DFT results

C on Si's site near the interface of SiO2 on the polar faces of 4H-SiC (model 3), 1.7 Å into the amorphous SiO2 from interface 1, the Si face, (0001), of 4H-SiC against SiO2, at a site bonded to 4 O / HISS (remark: one site in one model; the same calculation in HSE06 missed its lab check) / spacing of the (q/q−1) and (q+1/q) charge transition levels, U_eff = ε(q/q−1) − ε(q+1/q), at q = -1: -1.89 eV